First-principles data

compound & space group & case & functional & remark & result \\
\hline
the reaction H2O* → OH* + H* on Mo(110) precovered with 5.3 Cl per nm² & - & 1.12 nm² cell & rev-vdW-DF2 & not checked against measurements & ΔE$_{r}$ (each adsorbed species calculated separately) -1.06 eV \\
reaction of MoBr$_{4}$ with SiH$_{2}$Cl$_{2}$ to form Mo(SiHCl$_{2}$)Br$_{3}$ and HBr in the gas phase & - & - & transition-state theory with Eckart tunneling on PBE0-D3(BJ)//ωB97X-D3(BJ) (ωB97X-V for some structures) & not checked against measurements & log10 rate constant (cm3 molecule-1 s-1, 100 °C, high-P limit) -29.7; log10 rate constant (cm3 molecule-1 s-1, 200 °C, high-P limit) -26.4; log10 rate constant (cm3 molecule-1 s-1, 300 °C, high-P limit) -24.2; log10 rate constant (cm3 molecule-1 s-1, 400 °C, high-P limit) -22.6 \\
amorphous InGaZnO4 & - & Zn atom (bonded to 4 O; 3.90 Å from the defect) at an O vacancy (charge +2; the missing O was bonded to 1 In and 2 Zn; nearest metals Zn at 2.0 Å, In at 2.2 Å, Zn at 2.4 Å, Ga at 2.7 Å and Ga at 2.7 Å) & HSE06 on r2SCAN geometries & such values missed their lab check; a learned potential made the glass; the sign means little, as η is near 1 & ⁶⁷Zn NMR quadrupolar coupling parameter C_Q -22.7 MHz \\
the product complex of the gas-phase protolysis Nb((CH3)3CN)(N(CH3)2)3 + N2H4 → Nb((CH3)3CN)(N(CH3)2)2(NH2NH) + HN(CH3)2 & - & singlet & ωB97X-D3(BJ) & - & S − ΣS(free reactants) at 298 K, 1 bar -185.9 J/(mol K); net Hirshfeld charge on the first reactant moiety 0.01 e \\
the reaction CH3CC* → CH2CC* + H* on Si/Ti-terminated Ti5Si3(0001) & - & - & rev-vdW-DF2 & the program warned about an electronic state & C-H separation at the saddle point for the dissociating bond 1.79 Å; rigid-slab imaginary frequency at the first-order saddle point, given as a positive number 740 cm-1; net atomic Bader charges summed over the adsorbate in the transition state -2.27 e; ΔE$_{ZPE}$‡ for the forward reaction -0.19 eV \\
RuCl₂(CO)₃* → RuCl₂(CO)₂* + CO* on H-precovered, Al-terminated RuAl(100) (13.0 H/nm²) & - & 1.07 nm² cell & harmonic transition-state theory on RPBE//rev-vdW-DF2 & the barrier may be too high, as the path starts above the reactants' lowest state; the layer rearranges into a higher form than its reference, and a lower one may exist; any barrier to entering the layer is left out; may be too fast, as any rise to the separated fragments isn't counted & log10 of the probability of reaction per impinging gas molecule at 300 °C, provided the layer does not block it 0.0 \\
monoclinic zirconia & - & point defect Pt$_{\mathrm{Zr}}$, charge -3, spin 1/2, about C1 symmetry, nucleus: O with 3 Zr at 2.03 to 2.25 Å, 5.02 Å from the atom with the most spin & r2SCAN on HSE06 geometries & this charge is never the stable one & ¹⁷O nuclear quadrupole coupling e²Qq/h -0.67 MHz; spin density integrated over the atom's Voronoi cell 0.007 electrons \\
the aqueous conversion of [Pt(C2H7NO)2]²⁺ (square planar, singlet, ligand bound by 2 alcohol OH and 2 amine N, protonated at coordinated alcohol O ×2) to [Pt(C2H7NO)2(H2O)]²⁺ (square planar, singlet, ligand bound by 1 alcohol OH and 2 amine N, protonated at alcohol O and coordinated alcohol O) & - & balanced by liquid water; ligand, in any protonation state: ethanolamine & r2SCAN-D4/SMD//B3LYP-D4 with no outer waters & not checked against measurements & change in standard Gibbs free energy at 25 °C 3.8 kJ mol⁻¹ \\
amorphous In-Ga-Zn oxide (In:Ga:Zn = 2:1:3) & - & In atom (neighbours O at 2.09, 2.12, 2.17, 2.23, 2.26 and 2.35 Å; nearest metal In at 3.21 Å), defect-free, quenched sample 7 & LAK ΔSCF on r2SCAN geometries & not checked against measurements; a learned potential made the glass & XPS chemical shift ΔE$_{b}$ of the In 3d level relative to its mean in the defect-free film -0.29 eV \\
diffusive transport of palladium along the Ir(111)/TiN(111) coincidence interface (TiN terminated by Ti) & - & 16:13 surface unit cells, twist angle 13.9°, in-plane strain in TiN of 0.8% and 0.8% & r²SCAN & this method missed its lab check; an idealized interface; metastable, as the host can rebuild around the defect & diffusion barrier of the Pd_IrV_Ir pair along [-101] 2.50 eV; diffusion barrier of the Pd_IrV_Ir pair along [1-21] 2.50 eV \\
the reaction SiClN(CH3)2* → N(CH3)2* + SiCl* on Ni/Si-terminated NiSi(010) (axes b < a < c) & - & - & harmonic transition-state theory on r2SCAN+rVV10//rev-vdW-DF2 & the same calculation in rev-vdW-DF2 missed its lab check on barriers & log10 of the rate constant of the forward reaction in s⁻¹ at 200 °C 9.7; log10 of the rate constant of the forward reaction in s⁻¹ at 300 °C 10.4; log10 of the rate constant of the forward reaction in s⁻¹ at 400 °C 10.8; log10(k$_{rev}$/s⁻¹) at 300 °C, per site at unit coverages 11.2 \\
In-Ga-O in the amorphous phase (In:Ga at. ratio 1:5) & - & O vacancy (charge +1; the missing O was bonded to 1 In and 2 Ga; nearest metals Ga at 1.9 Å, In at 2.2 Å, Ga at 2.4 Å, Ga at 3.4 Å and Ga at 3.7 Å) & HSE06 & not checked against measurements; a learned potential made the glass & energy above the average of the two neighbouring charge states (positive values indicate a form that is never stable) 0.81 eV \\
(0001)-oriented wurtzite-phase ZnO, surface-hydroxylated to 5.6 bridging OH groups/nm² & - & surface Zn atom (bonded to 4 O, and to O of the adsorbate; 1.2 Å below the adsorbate-free surface's top heavy atom; one of 2 alike) beside intact adsorbed hexafluoroacetylacetone (enol), surface coverage 0.92 nm⁻² & PBEsol ΔSCF on r2SCAN+rVV10 geometries & its lab check passed, but had no case like this; the slab has an unscreened polarization field; the slab's own field lowers the top's lines by roughly 0.2 eV against the substrate's; its calibration, in a metal, may not carry over; a bond of the surface opens & Zn 2p3/2 core ionization energy (relative to the vacuum level of the surface with no adsorbate, calibrated using one experimental peak) 1024.21 eV \\
reaction Al(C2H5)(EtCp)* → Al(C2H5)* + (EtCp)* on Al-terminated Ni2Al3(10-11) & - & - & rev-vdW-DF2 & the saddle has no imaginary mode on a rigid slab; the barrier may be too low, as DFT didn't follow the whole path & Al-C separation at the saddle point for the dissociating bond 2.58 Å; net atomic Bader charges summed over the adsorbate in the transition state -1.70 e; ΔE$_{ZPE}$‡ for the forward reaction -0.01 eV \\
α-cristobalite SiO2(101) with 4.9 single silanols per nm² & - & band of the O-H stretch of weakly hydrogen-bonded OH bonded to Si (one mode per cell) at the reacting site after the step O-Hf(OMe)3* + H2S → O-Hf(OMe)2(SH)* + MeOH (earlier: Hf(OMe)4 monomer binds at O-H and loses OMe as MeOH), 1.6 nm² cell & rev-vdW-DF2 & not checked against measurements; the product may have lower forms & out-of-plane IR intensity per cell 170 km/mol \\
ditungsten carbide & P-31m & vacancy-mediated migration of Sn, W-site species + V_W pair, chemical-potential range cut off by elemental precipitation or spontaneous vacancies, stability against other compounds not imposed & r²SCAN & this method missed its lab check; diffusion in real samples may be far faster & diffusion activation energy at the equilibrium vacancy concentration under W-rich conditions 3.71 eV; diffusion activation energy at the equilibrium vacancy concentration under C-rich conditions 3.66 eV \\